Relaxed structures from a DFT study of the gas-phase oxidative addition Ru(Me-amd)2(CO) + Si2H6 → Ru(Me-amd)2(SiH3)2(CO); Me-amd: N,N'-dimethylacetamidinate

They can include metastable forms and fragments. Learned potentials proposed many of the starting structures.

A free molecule (9 C, 24 H, 4 N, 1 O, 1 Ru and 2 Si atoms, singlet), relaxed in ωB97X-D3(BJ):
41
pbc="F F F"
Ru -0.218 -0.336 -0.756
C -1.137 -3.301 0.434
H -1.476 -3.71 1.399
H -1.914 -3.519 -0.322
H -0.232 -3.854 0.147
N -0.86 -1.889 0.524
C -1.461 -1.07 1.384
C -2.214 -1.544 2.599
H -3.147 -2.042 2.293
H -2.475 -0.711 3.262
H -1.615 -2.27 3.168
N -1.313 0.181 1.001
C -1.635 1.374 1.729
H -0.746 2.025 1.806
H -1.981 1.173 2.756
H -2.422 1.953 1.216
C -0.381 2.816 -1.459
H -1.043 3.139 -0.635
H 0.279 3.658 -1.728
H -1.007 2.596 -2.334
N 0.377 1.632 -1.122
C 1.308 1.621 -0.148
C 1.971 2.866 0.367
H 2.349 3.467 -0.473
H 1.245 3.483 0.919
H 2.805 2.626 1.037
N 1.496 0.4 0.276
C 2.374 0.017 1.356
H 2.415 -1.079 1.402
H 2.007 0.384 2.332
H 3.402 0.387 1.208
C -1.698 -0.672 -1.824
O -2.613 -0.893 -2.481
Si 0.768 0.117 -2.903
H 0.804 -1.023 -3.882
H -0.134 1.08 -3.596
H 2.158 0.637 -2.867
Si 1.234 -2.083 -1.475
H 0.524 -3.183 -2.184
H 1.726 -2.638 -0.178
H 2.48 -1.813 -2.246

The reactants' complex (9 C, 24 H, 4 N, 1 O, 1 Ru and 2 Si atoms, singlet), relaxed in ωB97X-D3(BJ):
41
pbc="F F F"
Ru 0.025 -0.031 -0.92
C 1.845 2.153 0.689
H 1.106 2.717 1.289
H 2.812 2.181 1.22
H 1.974 2.692 -0.258
N 1.415 0.802 0.412
C 1.141 -0.078 1.386
C 1.62 0.104 2.798
H 1.12 0.973 3.254
H 2.702 0.303 2.805
H 1.419 -0.777 3.42
N 0.393 -1.046 0.912
C -0.136 -2.176 1.624
H 0.042 -3.1 1.049
H -1.229 -2.076 1.753
H 0.311 -2.308 2.622
C -2.341 -2.018 -1.98
H -2.025 -2.947 -1.47
H -1.94 -2.05 -3.004
H -3.441 -2.028 -2.054
N -1.847 -0.846 -1.31
C -2.458 -0.137 -0.376
C -3.846 -0.389 0.149
H -4.383 0.559 0.292
H -3.793 -0.897 1.126
H -4.428 -1.02 -0.534
N -1.648 0.814 0.07
C -1.853 1.556 1.284
H -1.451 1.027 2.17
H -2.92 1.762 1.476
H -1.338 2.527 1.217
C -0.081 1.132 -2.362
O -0.161 1.862 -3.243
Si 2.245 -0.722 -1.613
H 0.597 -1.243 -1.817
H 2.844 -1.477 -0.482
H 2.475 -1.606 -2.806
Si 3.566 1.136 -2.106
H 4.541 0.793 -3.18
H 4.353 1.579 -0.922
H 2.772 2.302 -2.581
